- Tl2NbBr2I4 (I4/mmm): vdW-DF3-opt2 formation energy from the elements -0.9 eV/atom
- In3Al2BSb6 (P3m1): HSE06 (remark: doubtful: it includes the strain energy of another functional's geometry) formation energy from the elements 0.0 eV/atom
- InB3N4 (Amm2): HSE06 (remark: doubtful: it includes the strain energy of another functional's geometry) formation energy from the elements -0.4 eV/atom
- ordered Ti1.5Zr0.5BiP (P-6m2), P3m1 order with 23% unlike pairs: PBEsol (remark: doubtful: a label or description may not fit the structure that was computed) formation energy from the elements -0.9 eV/atom
- HfPt2Se5Te (Cm): BEEF-vdW (remark: doubtful: it includes the strain energy of another functional's geometry) formation energy from the elements -0.6 eV/atom
- Sc-Cr-Ni compound Sc2CrNi9 (P4/mmm): WC (remark: doubtful: it includes the strain energy of another functional's geometry) formation energy from the elements -0.3 eV/atom
- cesium sodium silver oxide CsNa2AgO2 (I4/mmm): r²SCAN formation energy from the elements -1.1 eV/atom
- Rh-Cu-Al compound Rh4CuAl5 (P4/mmm): HSE06 (remark: doubtful: it includes the strain energy of another functional's geometry) formation energy from the elements -1.1 eV/atom
- Pb4MgSe4Te (R3m): LAK (remark: doubtful: it includes the strain energy of another functional's geometry) formation energy from the elements -0.7 eV/atom
- ordered BiInSe1.5Te1.5 (R3m): rev-vdW-DF2 formation energy from the elements -0.3 eV/atom
- calcium tantalum oxide Ca2TaO4 (I4/mmm): HSE06 formation energy from the elements -2.8 eV/atom
- cesium lead bromide CsPbBr3 (I4/mcm): HSE06 formation energy from the elements -1.5 eV/atom
- scandium aluminum germanide ScAlGe (Cmcm): r²SCAN formation energy from the elements -0.7 eV/atom
- Rb2HfCl4Br2 (C2/m): PET-OMat-S (machine-learned potential) formation energy from the elements -2.1 eV/atom
- potassium gold cadmium sulfide KAuCdS2 (P2/c): r2SCAN+rVV10 (remark: doubtful: it includes the strain energy of another functional's geometry) formation energy from the elements -0.9 eV/atom
- Nb5Ru (P4/mmm): RPA@r2SCAN formation energy from the elements -0.2 eV/atom